TiMn₂Pt (P4/mmm), Mo dopant on a Ti site, 1 out of 8
functional: MACE-MPA-0 (machine-learned potential)
substitution energy E_sub: 1.0 eV

MoPd₆Zn (P4/mmm), neutral Zn vacancy defect, 32-atom simulation cell, with respect to the elemental phases
functional: HSE06 hybrid DFT
remark: doubtful: it includes the strain energy of another functional's geometry
formation enthalpy: 2.7 eV

YSc₂Pd₄Zn (R3̄m), Lu dopant on an Y site, 1 out of 4
functional: DFT (PBEsol)
density of states within about 0.4 eV of the Fermi energy: 0.615 states/eV per atom

Zn8S5SeTe2 (P3m1)
functional: DFT (PBEsol)
unit-cell parameter a: 3.938 Å
lattice parameter c: 25.80 Å